| Crystal | Space group | Theory | Remark | net spin moment [μ_B/atom] |
|---|---|---|---|---|
| NiSnTe3 | P3 | r2SCAN+rVV10 | the magnetic order is undecided | 0.02 |